DFT results

lanthanum chloride LaCl2 (I4/mmm, no. 139); PBE; atomic volume: 30 A^3/atom
titanium chloride TiCl3 (R-3c, no. 167); PBE; magnetic moment per atom: 0.2 μ_B/atom